PBEsol ΔSCF on r2SCAN+rVV10 geometries run on hydroxylated α-Al2O3(0001) slab carrying 15.3 bridging OH groups per square nanometer of surface, Al atom (in C3H7AlO; bonded to O, and to 3 O of the surface) of the adsorbed product of the step O-H* + O-AlMe(OiPr)* → (O)2Al(OiPr)* + CH4 (earlier: AlMe2(OiPr) monomer binds at O-H and loses Me as CH4), coverage 0.73 × 10¹⁴ cm⁻² (remark: not checked against measurements; the product may have lower forms) finished: core-level Al 2p3/2 binding-energy shift (relative to Al bonded to O and 2 C in gaseous AlMe2(OiPr)) = -1.89 eV